Simulation summary

Compound & Space group & Case & Method & Remark & Result & observed \\
\hline
Fe5Co6Ga & Immm & - & MACE-MPA-0 (machine-learned potential) & - & cell volume per atom 12 Å³/atom & - \\
KCO2H & No. 63 & +1% biaxial strain in the (100) plane & AM05 & - & calculated band gap 4.4 eV & - \\
BaSr2Hg4 & No. 71 & - & r²SCAN & - & density of states within about 0.2 eV of the Fermi energy 0.758 states/eV per atom & - \\
MnPd2PtNi4 & No. 123 & - & PBEsol+DMFT & - & largest long-lived d-shell local moment in the paramagnetic state 3.840 μ_B; max. d-shell μ_inst 3.950 μ_B & - \\
NiPtSi4 & No. 18 & - & r²SCAN & - & cell volume per atom 15 Å³/atom & - \\
TaFe6Ga & No. 123 & +3% uniaxial strain along [001], other dimensions held & r²SCAN & - & calculated band gap 0.0 eV & - \\
CuSnZn2O4 & P2/m & - & MACE-MPA-0 (machine-learned potential) & - & heat of formation -1.3 eV/atom & - \\
Li2CdSTe & No. 156 & +3% biaxial strain in the (0001) plane & LDA & - & harmonic mean of the directional hole effective masses 0.411 m_e & - \\
WS2 (tungsten disulfide) & No. 187 & -0.75% biaxial strain in the (0001) plane & rev-vdW-DF2 & - & calculated minimum direct energy gap 1.926 eV & unstrained WS2 (phase not stated): smallest direct gap = 1.93 eV (single crystal, 5 K, exciton transition at K point, optical absorption) \\
BaLaBS4 & No. 12 & - & PET-MAD-S 1.6+D3(BJ) (machine-learned potential) & - & cell volume per atom 24 Å³/atom & - \\
CrB-type YGe & - & - & SCAN & doubtful: it includes the strain energy of another functional's geometry & heat of formation -1.0 eV/atom & - \\
FePt4Zn & No. 123 & - & SOGGA11 & - & cell volume per atom 15 Å³/atom & - \\
Nb3Cr3C2N4 & No. 156 & - & r²SCAN & - & cell volume per atom 10 Å³/atom & - \\
ZrAuIn & No. 131 & - & GGA-PBEsol & - & cell volume per atom 23 Å³/atom & - \\
LiVOsSn & F-43m & on the lattice of LiNbOsSn & r²SCAN & - & calculated minimum direct energy gap 0.953 eV & - \\
C2H14F4O5TeZr & No. 2 & - & DD-RSH-CAM & - & calculated minimum direct energy gap 7.806 eV & - \\
Cd5CrNi2O8 & P4/mmm & on the lattice of Mg5CrNi2O8 & GGA-PBEsol & - & calculated band gap 0.0 eV & - \\
C3H12GaN & R3m & at 4 GPa & rVV10 & - & calculated minimum direct energy gap 5.459 eV & - \\
Ni2In & Fd-3m & - & PET-OMat-S (machine-learned potential) & without LO-TO splitting & highest phonon wavenumber at q = 0 (without LO–TO splitting) 318 cm⁻¹ & - \\
Ti12FeCo3 & No. 12 & -2% biaxial strain in the (001) plane & GGA-PBEsol & - & cell volume per atom 14 Å³/atom & - \\
Cu2Sn3GeTe6 & C2/m & - & r²SCAN & - & heat of formation -0.1 eV/atom & - \\
GeAsSe & No. 52 & - & revTPSS & - & me* 0.42 m_e & - \\
rhombohedral bismuth selenide & No. 166 & -1% uniaxial strain along [11-20] & HSE06+D3 & - & calculated band gap 0.9 eV & unstrained Bi2Se3 (R-3m): band gap = 0.3 eV (298 K) \\
La2CrAlO6 & No. 123 & - & GGA-PBEsol & not the ground state; without LO-TO splitting & highest phonon wavenumber at q = 0 (without LO–TO splitting) 764 cm⁻¹ & - \\